crystal & symmetry & case & theory & result \\
\hline
SnPd2Sc2 & P4/mbm & - & rVV10 & density of states within about 0.4 eV of the Fermi level 0.534 states/eV per atom \\
(11-20)-oriented GaBAs2 surface & P3m1 & 11.0 Å thick layer & DFT-HSE06 & ionization potential 4.9 eV \\
(001)-oriented CdLiBO3 surface & P-1 & 16.5 Å thick layer & DFT-HSE06 & electron affinity 2.7 eV \\
(101)-oriented Zn4Cu5Ag surface & P4/mmm & 5.7 Å thick layer & HSE12s & work function 4.1 eV \\
ZnN6 & C2 & Cl substituting for Zn, 12.5% Cl & DFT-PBEsol & net spin moment of the cell 1 μB; largest spin moment on one atom 0.109 μB \\
Ti2Rh3Ir3 & Pmmm & - & vdW-DF3-opt1 & density of states within about 0.4 eV of the Fermi level 0.806 states/eV per atom \\
AlCs2F5 & P4/mmm & - & DFT-PBEsol & bulk modulus 28 GPa \\
Cs3Na3As2 & R-3m & Cd substituting for Na, 1 in 12 & DFT-r2SCAN & lattice constant a 6.804 Å; lattice constant c 24.82 Å; mean distance from the doped site to its 2 nearest neighbours 2.539 Å; change in volume per atom 1.376 % \\
L12 Pt3Co & - & substitutional Pd impurity at the Co site (PdCo), sublattice concentration 1/8 & DFT-r2SCAN & density of states within about 0.4 eV of the Fermi level 0.842 states/eV per atom; spin polarisation near the Fermi level -15.08 %; largest spin moment on one atom 2.310 μB \\
Nb2ZrN3 & R32 & neutral Nb vacancy defect (VNb) (site 2 of 2), 48-atom supercell & DFT-r2SCAN & mean outward shift of the defect site's first shell of neighbours 0.077 Å; largest shift of a host atom 0.080 Å \\
TiSn2Te6 & P-31m & - & rev-vdW-DF2 & volume 30 Å³ per atom \\
RhLaCa2 & Cmcm & - & DFT-PBEsol & elastic Debye temperature 210.8 K \\
BaSr2GaO4F & I4/mcm & Pb substituting for Ga, 1 in 4 & vdW-DF-cx & net spin moment of the cell 1.003 μB; largest spin moment on one atom 0.157 μB \\
TaTiCo4Al10 & C2/m & - & DFT-PBEsol & density of states within about 0.4 eV of the Fermi level 0.628 states/eV per atom; shear modulus (Hill average) 65.28 GPa; Young's modulus (Hill average) 169.3 GPa; highest zone-centre vibration of the computed cell 441.1 cm⁻¹; Poisson's ratio (Hill average) 0.297; longitudinal speed of sound in a polycrystal 6.397 km/s \\
GeTiO4 & Pmmm & - & DFT-PBEsol & volume 10 Å³ per atom \\
(110)-oriented PbCsI3 surface & Cmcm & 9.0 Å thick layer & DFT (LDA) & calculated smallest direct gap 2.407 eV \\